Simulation summary

* Ti2WIn [P4/mmm], neutral W-on-Ti antisite, 32-atom cell, from the pure elements: HSE (remark: doubtful: it includes the strain energy of another functional's geometry) E_f 1.00 eV
* monoclinic O3W [P2_1/c], point defect Ge(W) (site 2 of 2), 1 in every 8 substituted: DFT-LDA (remark: doubtful: it includes the strain energy of another functional's geometry) substitutional energy 6.77 eV
* Al2CaSe4 [Cccm], neutral point defect Al(Se) (site 2 of 2), 28-atom supercell, referenced to the pure elements: r²SCAN E_f 5.02 eV
* AlPt2Ti [P4/mmm], neutral point defect V(Al), 32-atom supercell, referenced to the pure elements: GGA-PBEsol E_f 1.21 eV
* Cu [R-3m], (0001) surface, slab thickness = 12.4 Å: rev-vdW-DF2 computed E_gap 0.00 eV [measured: bulk Cu (Fm-3m): band gap 0 eV (a metal, no gap)]
* FPRuSr [P4/nmm], (100) surface, slab thickness = 10.0 Å: HISS N(E) within ~0.2 eV of EF 0.108 states/eV per atom
* P3S4Y8 [C2/m], neutral point defect V(S) (site 3 of 3), 30 atoms per supercell: vdW-DF-cx N(E) within ~0.4 eV of EF 0.424 states/eV per atom
* Ca2LaO6Sb [P2_1/c], (001) surface, slab thickness = 4.1 Å: r2SCAN+D4 surface formation energy 1.64 J m-2
* La2O6SnSr [P2_1/c], (001) surface, slab thickness = 12.0 Å: HSE VBM depth below vacuum 5.87 eV
* KNa2H3Cl6 [C2/m]: TM electron effective mass 0.48 m_e
* Nb3Si2 [P4/mbm], point defect Pb(Si), 1 in every 12 substituted: HISS N(E) within ~0.4 eV of EF 0.402 states/eV per atom
* α-GeTe [R3m], Rh substituting for Ge, 1 in 16: rev-vdW-DF2 (remark: doubtful: it includes the strain energy of another functional's geometry) substitutional energy 0.60 eV